Calculated properties

compound  case  functional  remark  stable charge across the gap of amorphous In2O3 [e]
an O vacancy with added 2 H near the interface of amorphous HfO2 on amorphous In2O3  5.4 Å into the amorphous HfO2 from interface 1  HISS  one site in one model; shallow levels aren't counted; the passivant doesn't stay bonded at the defect; a nearby site is lower; a lower state of another sort isn't counted  4